First-principles data

We ran HSE06 on r²SCAN geometries on Si on As's site at the Al core of the 30° Shockley partial in AlAs in F-43m (Burgers vector 1/6⟨112⟩, line along ⟨110⟩, glide plane (111), core structure: glide set, with its core atoms paired along the line, one defect per 16.1 Å of line) (remark: not checked against measurements; includes the potential of a charged line, which depends on the cell) and found that its ε(+1/-1) − E_VBM,bulk at the core is 1.23 eV.
We ran r²SCAN on substitutional Ni on the Ga site at the As-core 90° Shockley partial in GaAs (gallium(III) arsenide) in F-43m, #216 (Burgers vector 1/6⟨112⟩, line along ⟨110⟩, glide plane (111), core structure: glide set, with the double-period reconstruction, one defect per 16.0 Å of line) (remark: not checked against measurements) and found that its 0/-1 charge-state transition energy in the bulk crystal, away from the dislocation, referenced to the bulk valence band edge is 0.29 eV.
We ran r²SCAN on O on C's site at the C core of the 90° Shockley partial in SiC in F-43m (Burgers vector 1/6⟨112⟩, line along ⟨110⟩, glide plane (111), core structure: glide set, with the double-period reconstruction, one defect per 12.3 Å of line) (remark: not checked against measurements) and found that its +2/+1 charge-state transition energy in the bulk crystal, away from the dislocation, referenced to the bulk valence band edge is 1.43 eV and its +1/0 charge-state transition energy in the bulk crystal, away from the dislocation, referenced to the bulk valence band edge is 1.69 eV.
We ran HSE06 on r²SCAN geometries on Cd_In at the In core of the 30° Shockley partial dislocation in InP (indium(III) phosphide) in F-43m, #216 (Burgers vector 1/6⟨112⟩, line along ⟨110⟩, glide plane (111), core structure: glide set, with its core atoms paired along the line, one defect per 16.7 Å of line) (remark: not checked against measurements; includes the potential of a charged line, which depends on the cell) and found that its ε(+1/-1) − E_VBM,bulk at the core is 1.26 eV.
When interstitial Li at the 30° Shockley partial in C in Fd-3m (Burgers vector 1/6⟨112⟩, line along ⟨110⟩, glide plane (111), core structure: glide set, with its core atoms paired along the line, one defect per 10.1 Å of line) is calculated with r²SCAN (remark: not checked against measurements), the ε(+1/0) − E_VBM,bulk at the core is 2.89 eV and the ε(0/-1) − E_VBM,bulk at the core is 3.22 eV.
We ran r²SCAN on Au replacing Si at a full screw dislocation in Si (elemental silicon) in Fd-3m, #227 (Burgers vector 1/2⟨110⟩, line along ⟨110⟩, core structure: glide set, reconstructed with a double period, one defect per 15.4 Å of line) (remark: not checked against measurements) and found that its ε(0/-1) − E_VBM,bulk at the core is 0.43 eV, its +1/0 charge-state transition energy in the bulk crystal, away from the dislocation, referenced to the bulk valence band edge is 0.14 eV and its 0/-1 charge-state transition energy in the bulk crystal, away from the dislocation, referenced to the bulk valence band edge is 0.50 eV.
We ran r²SCAN on substitutional Ga on the P site at the B-core 30° Shockley partial in BP (boron monophosphide) in F-43m, #216 (Burgers vector 1/6⟨112⟩, line along ⟨110⟩, glide plane (111), core structure: glide set, with its core atoms paired along the line, one defect per 12.8 Å of line) (remark: not checked against measurements) and found that its ε(0/-1) − E_VBM,bulk at the core is 1.02 eV, its +1/0 charge-state transition energy in the bulk crystal, away from the dislocation, referenced to the bulk valence band edge is 0.01 eV, its 0/-1 charge-state transition energy in the bulk crystal, away from the dislocation, referenced to the bulk valence band edge is 0.40 eV and its -1/-2 charge-state transition energy in the bulk crystal, away from the dislocation, referenced to the bulk valence band edge is 1.00 eV.
When Na_Al at an a-type edge threading dislocation in AlN (aluminium nitride) in P6_3mc, #186 (Burgers vector 1/3⟨11-20⟩, line along [0001], glide plane (1-100), core structure: 4 ring, one defect per 10.0 Å of line) is calculated with r²SCAN (remark: not checked against measurements), the ε(0/-1) − E_VBM,bulk at the core is 0.90 eV, the ε(-1/-2) − E_VBM,bulk at the core is 1.66 eV, the +1/0 charge-state transition energy in the bulk crystal, away from the dislocation, referenced to the bulk valence band edge is 0.54 eV, the 0/-1 charge-state transition energy in the bulk crystal, away from the dislocation, referenced to the bulk valence band edge is 0.85 eV and the -1/-2 charge-state transition energy in the bulk crystal, away from the dislocation, referenced to the bulk valence band edge is 1.41 eV.
When Sb on Al's site at the Al core of the 90° Shockley partial in AlSb in F-43m (Burgers vector 1/6⟨112⟩, line along ⟨110⟩, glide plane (111), core structure: glide set, with the double-period reconstruction, one defect per 17.5 Å of line) is calculated with r²SCAN (remark: not checked against measurements; includes the potential of a charged line, which depends on the cell), the ε(+2/+1) − E_VBM,bulk at the core is 0.64 eV.
We ran HSE06 on r²SCAN geometries on Si on P's site at the P core of the perfect 60° dislocation in GaP in F-43m (Burgers vector 1/2⟨110⟩, line along ⟨110⟩, glide plane (111), core structure: glide set, with a 5/7 ring and a single period, one defect per 15.4 Å of line) (remark: not checked against measurements; includes the potential of a charged line, which depends on the cell) and found that its ε(+1/-1) − E_VBM,bulk at the core is 1.48 eV.